Simulation summary

At the SevenNet-l3i5 (machine-learned potential) level, monoclinic Ba₂TeSeO₆ (Pm) (remark: without LO-TO splitting) shows an ω_max(Γ) of 757 cm-1.
According to PET-OMat-S (machine-learned potential), hexagonal MoRu₃ intermetallic (P-6m2) (uniaxial [11-20] strain of +3%) has a mean atomic volume of 14.4 Å^3/atom.
At the optB88-vdW level, tetragonal mercury aluminum telluride HgAl₂Te₄ (I-4) (2 GPa) (remark: doubtful) shows an average electron effective mass of 0.27 m0.
According to rev-vdW-DF2, monoclinic indium scandium oxide InSc₃O₆ (Pm) (8 GPa) has a mean atomic volume of 12.1 Å^3/atom.
At the PBEsol level, HfTiV2O8 (Pm) (-3% biaxial strain in the (001) plane) shows a mean atomic volume of 16.2 Å^3/atom.
According to mBJ, rhombohedral potassium lithium bismuth oxide KLi₆BiO₆ (R-3m) has an average electron effective mass of 0.68 m0.
At the PBEsol level, wurtzite InSb (P6₃mc) shows a formation enthalpy of -0.07 eV/atom. Measurements on InSb (F-43m) find a formation enthalpy of -30.5 kJ/mol (298.15 K).
According to rev-vdW-DF2, Sc2Ge2Te5 (P-3m1) (+1.2% biaxial strain in the (0001) plane) has a lattice constant a of 4.219 angstrom, a lattice parameter c of 16.91 angstrom, a density ρ of 5.560 g cm⁻³, an average nearest-neighbour interatomic distance of 2.928 angstrom, a shortest Te–neighbor distance in the first coordination shell of 2.852 angstrom and a d_max from Te to its first coordination shell of 3.078 angstrom.
According to PBE+U, monoclinic sodium chromium fluoride Na₃CrF₇ (Cm) has a formation enthalpy of -2.86 eV/atom.
According to PBE, monoclinic Cd₆SSe₂Te₃ (Cm) ((001) in-plane biaxial strain of -1.5%) has a total energy per atom referenced to zero strain of 2.530 meV atom⁻¹ and a mean biaxial stress (tension positive) of -0.843 GPa.
At the r2SCAN level, body-centered cubic Ag shows an average electron speed at the Fermi level of 14.45 10⁵ m/s.
At the MACE-MPA-0 (machine-learned potential) level, rhombohedral magnesium cobalt oxide MgCo₄O₅ (R3m) shows a mean atomic volume of 12.3 Å^3/atom.
At the PBE+D3(BJ) level, trigonal PTaC₂ (P3m1) shows a calculated band gap of 0.00 eV.
According to PET-OMAD-S (machine-learned potential), δ-AuSn (P6₃/mmc) (+2% [1-100] uniaxial strain, lateral dimensions fixed) has a total energy per atom referenced to zero strain of 2.900 meV atom⁻¹ and a σ_uniaxial (tensile > 0) of 2.071 GPa.
At the HSE06@PBE level, a 2D sheet of Hf₃S₄Se₂ (under an in-plane biaxial strain of +1.5%) shows a CBM depth below vacuum of 4.54 eV.
At the HSE06 level, TaNbV2O10 (Pm) (+3.38% shear strain between [010] and [100]) shows a calculated band gap of 3.10 eV.